Calculated properties

CoLiCsBr4 in P2_1/m, monoclinic by r²SCAN+U+rVV10 → E_f -1.36 eV/atom
TlPd3K2 in R-3m, rhombohedral by r2SCAN → E_f -0.19 eV/atom
MnCoS4 in P2_1/c, monoclinic by r2SCAN → E_f -0.54 eV/atom
Mn2AgKBr6 in C2/c, monoclinic by r²SCAN+U+rVV10 → E_f -1.16 eV/atom
ScPt2Cu in P4/mmm by r2SCAN → E_f -0.95 eV/atom
BiLaRb2Te4 in P2/m, monoclinic by r²SCAN+rVV10 → E_f -1.23 eV/atom
Hf3Mg2Sc2 in Cmmm, orthorhombic by r2SCAN → E_f 0.06 eV/atom
Zr9C2N4 in P-3c1 by r2SCAN → E_f -1.29 eV/atom
ordered LaSe0.75S0.25 in Pm-3m, cubic by r²SCAN+rVV10 → E_f -2.31 eV/atom
AlAg2 in Pnma, orthorhombic by r2SCAN → E_f -0.04 eV/atom
calcium metaphosphate in C2/c, monoclinic by r2SCAN → E_f -2.71 eV/atom; vs measured: CaP2O6 (amorphous): formation enthalpy -587 kcal/mol (298 K)
Au2Ag8Mg in C2/m, monoclinic by r2SCAN → E_f -0.08 eV/atom
Sc2ZrSb3 in I4/mmm by r²SCAN+rVV10 → E_f -1.00 eV/atom
In4FeCa in Pmma, orthorhombic by r2SCAN → E_f -0.18 eV/atom
SnLiRbSb2 in I-4m2, tetragonal by r²SCAN+rVV10 → E_f -0.46 eV/atom
DySBr in Pmmn, orthorhombic by r²SCAN+rVV10 → E_f -2.31 eV/atom
Ga5Rh6 in Immm, orthorhombic by r2SCAN → E_f -0.65 eV/atom
Al4Ga3PdLa2 in P-4m2, tetragonal by r2SCAN → E_f -0.66 eV/atom
MoPaCr2O8 in C2, monoclinic by r²SCAN+U → E_f -2.61 eV/atom
Ga2Cd3AgY3 in P-62m, hexagonal by r2SCAN → E_f -0.56 eV/atom
Zn2Ag4MgLa in R-3m, rhombohedral by r2SCAN → E_f -0.15 eV/atom
Ru12Zr2P7 in P-6, hexagonal by r2SCAN → E_f -0.80 eV/atom
Sr6Si2Bi in Immm, orthorhombic by r2SCAN → E_f -0.56 eV/atom
Ga2Pd4NiMg in P4/mmm, tetragonal by r2SCAN → E_f -0.57 eV/atom